According to HSE06 (relaxed in HSE06), interstitial hydrogen in amorphous indium tin zinc oxide (In:Sn:Zn = 1:1:1) (EF at CBM, ½H₂ as reference state, 150-atom structure no. 2) (remark: a learned potential made the glass; not checked against measurements; includes a lasting rearrangement of the glass) has a most-stable-site formation energy (charge -1, OH plus two adjacent trapped electrons) of -0.23 eV.
At the HSE06 (relaxed in HSE06) level, interstitial H in amorphous In-W oxide (In:W = 5:1) (165-atom sample no. 6, Fermi level at the conduction band minimum, against ½H2) (remark: a learned potential made the glass; not checked against measurements) shows a formation energy of the energetically most favourable site, charge +1 of -0.98 eV and a formation energy E_f at the most favorable site for charge -1, with the -1 state restricted to the hydride of 0.39 eV.
According to DD-PBE0, interstitial H in amorphous In-Sn-Zn oxide (In:Sn:Zn = 4:1:1) (150-atom sample no. 2, Fermi level at the conduction band minimum, against ½H2) (remark: a learned potential made the glass; not checked against measurements) has a formation energy of the energetically most favourable site, charge +1 of -1.30 eV and a formation energy E_f at the most favorable site for charge -1, with the -1 state restricted to the hydride of 0.69 eV.
At the DFT (r2SCAN) level, H at an interstitial site of a-InGaSnZnO (In:Ga:Sn:Zn = 2:1:1:2) (EF at CBM, ½H₂ as reference state, 145-atom structure no. 2) (remark: a learned potential made the glass; not checked against measurements; the trap may ionise in a larger cell) shows a most-stable-site formation energy (charge -1, OH plus two adjacent trapped electrons) of 0.62 eV.
At the HISS level, an O vacancy in amorphous In-Zn oxide (In:Zn = 2:1) (168-atom sample no. 7, Fermi level at the conduction band minimum, against ½O2) (remark: a learned potential made the glass; not checked against measurements) shows a formation energy of the energetically most favourable site, charge +2 of 2.10 eV.
At the DD-PBE0 level, interstitial hydrogen in amorphous indium gallium magnesium oxide (In:Ga:Mg = 1:1:1) (EF at CBM, ½H₂ as reference state, 154-atom structure no. 2) (remark: a learned potential made the glass; not checked against measurements; includes a lasting rearrangement of the glass) shows a most-stable-site formation energy (charge -1, OH plus two adjacent trapped electrons) of -0.61 eV.
At the HISS level, interstitial H in amorphous In2O3 (in cells of 150 atoms) (EF at CBM, ½H₂ as reference state, 150-atom structure no. 5) (remark: a learned potential made the glass; not checked against measurements) shows a formation energy of the energetically most favourable site, charge +1 of -1.20 eV, a formation energy E_f at the most favorable site for charge -1, with the -1 state restricted to the hydride of 1.09 eV and a most-stable-site formation energy (charge -1, OH plus two adjacent trapped electrons) of 0.78 eV.
According to HISS, hydrogen interstitial defect in a-In-Si-O, In/Si = 5/1 (EF at CBM, ½H₂ as reference state, 155-atom structure no. 4) (remark: a learned potential made the glass; not checked against measurements) has a formation energy of the energetically most favourable site, charge +1 of -0.91 eV and a formation energy E_f at the most favorable site for charge -1, with the -1 state restricted to the hydride of 0.38 eV.
According to hybrid DFT (HSE06), hydrogen interstitial defect in a-In-Hf-O, In/Hf = 5/1 (EF at CBM, ½H₂ as reference state, 155-atom structure no. 6) (remark: a learned potential made the glass; not checked against measurements) has a formation energy of the energetically most favourable site, charge +1 of -1.35 eV and a formation energy E_f at the most favorable site for charge -1, with the -1 state restricted to the hydride of 0.92 eV.
According to HISS, hydrogen interstitial defect in a-Sn-Zn-O, Sn/Zn = 1/1 (EF at CBM, ½H₂ as reference state, 155-atom structure no. 2) (remark: a learned potential made the glass; not checked against measurements; corrected for the glass's own relaxation) has a formation energy E_f at the most favorable site for charge -1, with the -1 state restricted to the hydride of 0.03 eV.
At the DFT (r2SCAN) level, interstitial H in amorphous In-Sn oxide (In:Sn = 5:1) (155-atom sample no. 2, Fermi level at the conduction band minimum, against ½H2) (remark: a learned potential made the glass; not checked against measurements; corrected for the glass's own relaxation) shows a formation energy of the energetically most favourable site, charge +1 of -2.02 eV.
According to HSE06 (relaxed in HSE06), interstitial hydrogen in amorphous indium tungsten zinc oxide (In:W:Zn = 3:1:2) (EF at CBM, ½H₂ as reference state, 155-atom structure no. 1) (remark: a learned potential made the glass; not checked against measurements) has a formation energy of the energetically most favourable site, charge +1 of -0.49 eV and a formation energy E_f at the most favorable site for charge -1, with the -1 state restricted to the hydride of 0.13 eV.
At the DD-PBE0 level, hydrogen interstitial defect in a-In-Sn-O, In/Sn = 9/1 (EF at CBM, ½H₂ as reference state, 153-atom structure no. 2) (remark: a learned potential made the glass; not checked against measurements) shows a formation energy of the energetically most favourable site, charge +1 of -1.37 eV, a formation energy E_f at the most favorable site for charge -1, with the -1 state restricted to the hydride of 0.86 eV and a most-stable-site formation energy (charge -1, OH plus two adjacent trapped electrons) of 0.35 eV.